crystal  space group  case  experiment  method  remark  result
ZrO2  C2/m  (110) surface, 9.0 Å film  ZrO2 (monoclinic, P21/c): mean surface energy 2.9 J/m² (surface enthalpy, hydrated surface, averaged over facets, calorimetry on nanoparticles)  DFT-PBEsol  -  surface formation energy 0.79 J m⁻²
C1 Cd1 N2(10-10)  No. 166  6.1 Å thick film  -  r2SCAN+D3(BJ)  -  ionization potential (IP) 5.40 eV
N1 P7 Si8  No. 8  -  -  vdW-DF2  -  atomic volume 20.9 Å3/atom
Al2 Ga6 N1 P7  No. 8  neutral Al interstitial, supercell size: 48 atoms  -  r2SCAN+D3(BJ)  doubtful  net μ<sub>spin</sub> per cell 0.500 μ_B; maximum atom-resolved spin moment 0.031 μ_B
Pt2 Se3 Te1  No. 12  Cr dopant on a Pt site (next to 5 Se and 1 Te), 1 in every 12 substituted  -  DFT (r2SCAN)  doubtful: it includes the strain energy of another functional's geometry  ΔE<sub>sub</sub> -0.80 eV
Al2 Ga2 In1 P5  No. 8  neutral P-site vacancy (next to 1 Al, 1 Ga and 2 In), 30-atom supercell, elemental reference states  -  MACE-MPA-0 (machine-learned potential)  -  energy of formation 2.02 eV
Au1 Co2 Zr3  No. 123  -  -  MS2  -  net magnetic moment μ 0.42 μB/atom
Cd6 S2 Se3 Te1(10-10)  No. 157  19.3 Å thick film  -  PBEsol+D3(BJ)  -  ionization potential (IP) 5.66 eV
C1 N1 Nb2  No. 156  neutral H interstitial, supercell size: 32 atoms  -  rVV10  -  density of states within about 0.4 eV of the Fermi energy 0.371 states/eV per atom
BaGdS2  C2/m  -  -  DFT-PBEsol  -  net magnetic moment μ 1.72 μB/atom
Al1 La1 O3  No. 74  Ga dopant on an Al site, 1 in every 12 substituted  -  hybrid DFT (HSE06)  -  lattice parameter a 5.357 Å; lattice constant b 7.568 Å; lattice parameter c 5.381 Å; doped-site bond distance d<sub>avg</sub>, averaged over the 6 nearest neighbours 1.953 Å; change in cell volume per atom 0.729 %
LaFI2  -  sheet  -  HSEsol  -  ionization potential (IP) 7.14 eV
Ag2 Au2 Sr1  No. 139  Li dopant on an Ag site, 1 in every 10 substituted  -  DFT (r2SCAN)  -  lattice parameter a 4.188 Å; lattice parameter c 12.88 Å; doped-site bond distance d<sub>avg</sub>, averaged over the 8 nearest neighbours 2.858 Å; change in cell volume per atom -0.322 %
Ir6 Ta7  No. 166  -  -  HSE03  -  density of states within about 0.4 eV of the Fermi energy 0.706 states/eV per atom
HgCoC4N4S4  I-4  B substituting for C, 12.5% B  -  hybrid DFT (HSE06)  doubtful  theoretical widest band gap in the vicinity of the Fermi level 1.563 eV
Ag1 Cu2 Mg1  -  (100)-cut slab, thickness ≈ 10 Å, indexed as {110} in the underlying tetragonal cell, Au substituted for the outermost Ag  -  DFT (r2SCAN)  -  E<sub>vac</sub> − E<sub>F</sub> 4.05 eV